formula & symmetry & functional & formation enthalpy [eV atom⁻¹] \\
\hline
Ta$_3$WMo & No. 2 & r2SCAN & -0.11 \\